First-principles data

crystal	symmetry	case	functional	remark	result
FePtPdNi	No. 47	(001)-plane biaxial strain: -2.4%	EAM (force field)	-	strain energy 8.816 meV per atom; mean in-plane stress (negative in compression) -4.800 GPa
CrReO6	P4/mmm	-	r2SCAN	-	DOS(EF) 0.289 states/eV per atom
ordered TiSi₀.₆₂₅Ge₀.₃₇₅	No. 6	-	PBE	-	computed energy band gap 0.00 eV
ordered InGa₀.₅Al₀.₅O₃	No. 146	-	PBEsol	-	unit-cell edge length a 5.177 Å; unit-cell edge length c 14.05 Å; D_calc 6.451 g/cc; mean nearest-neighbour (NN) spacing 1.964 Å
YZrCo₆	No. 160	-	PBE	-	magnetic moment 0.80 μB per atom
ordered Sr₀.₅Ca₀.₅SnO₃	No. 44	-	SevenNet-l3i5 (machine-learned potential)	-	formation enthalpy -2.21 eV/atom
WZr4C5	R-3m	-	PBEsol	-	V/N 12.1 Å^3/atom
ordered Cd₀.₂Mg₀.₈S₀.₆Se₀.₄	No. 160	-	r2SCAN	without LO-TO splitting	highest phonon wavenumber at q = 0 (without LO–TO splitting) 395 cm^-1